DFT results

According to DFT (r2SCAN), the (010) Er2SnS5 surface in Imm2 has a specific surface energy of 0.12 J/m^2.

According to DFT (r2SCAN), the (10-11) surface of BaNiO3 in R-3m (no spin) has a specific surface energy of 0.80 J/m^2.

At the r2SCAN+rVV10 level, Cu2HgZnBr6 in C2 shows a volume per atom of 26.6 Å^3/atom.

At the r2SCAN+U level, V2Mo2O11 in C2 (remark: without LO-TO splitting) shows a top zone-centre optical mode of 1023 cm⁻¹.

At the DFT (r2SCAN) level, Mg2HfIr2Cu in P4/mmm shows a r2SCAN resistivity of a square wire of width 8 nm at 300 K of 12.8 μΩ-cm.

According to DFT (r2SCAN), GaAlN2 in P3m1 has a mass per unit volume of 4.75 g/cc, an energy above the lowest-energy combination of other phases of 9 meV/atom and a crystal binding energy relative to isolated atoms of 5.13 eV/atom.

According to DFT (PBEsol), Ti2SiN in P63/mmc has an electrical resistivity of a square nanowire 8 nm wide at 300 K of 16.6 μΩ-cm.

When WS2 (P63/mmc) is measured, the thermal conductivity is 53 W/(m K) (bilayer). At the Boltzmann equation in r2SCAN+rVV10 level, 3R-tungsten(IV) sulfide in R3m (temperature: 300) shows a mean phonon thermal conductivity κ_ph at 300 K calculated using r2SCAN with van der Waals corrections of 132.5 W m-1 K-1, a lowest principal lattice thermal conductivity at 300 K from the phonon Boltzmann equation with r2SCAN force constants of 2.64 W m-1 K-1, a max/min LTC anisotropy at 300 K (DFT-r2SCAN + BTE) of 74.64, a mean relative spectral width of the phonon modes at 300 K from Boltzmann transport theory at the r²SCAN level of 0.14 % and an off-diagonal share of the lattice thermal conductivity at 300 K from r2SCAN Boltzmann transport of 0.02 %.